Within r2SCAN+rVV10, one F guest atom on free-standing monolayer 1H-MoS2 in which one S of the top face is swapped for O (remark: barely checked against measurements) is found to have a relative stability vs an adatom on the pristine sheet at the deepest site (negative = more stable) of -0.01 eV.

single In atom on freestanding 1H-WSe2 monolayer with two adjacent Se column vacancies (four Se atoms missing) was studied in rev-vdW-DF2 on r2SCAN+rVV10 geometries (remark: the same calculation in r2SCAN+rVV10 missed its lab check; the highest hop lies on one face, not in the crossing), where its transition-state energy for passing through the sheet, relative to an adatom on the pristine sheet equals -0.20 eV.